Calculated properties

LaSc2Ag2 (space group P4/mbm, No. 127) | DFT-r2SCAN | mean Bader atomic volume of lanthanum 29.8 Å³ | mean Bader atomic volume of scandium 14.6 Å³ | mean Bader atomic volume of silver 30.5 Å³
HfPd2Cu (space group Pmmn, No. 59) | DFT-r2SCAN | mean Bader atomic volume of hafnium 12.6 Å³ | mean Bader atomic volume of palladium 17.8 Å³ | mean Bader atomic volume of copper 13.1 Å³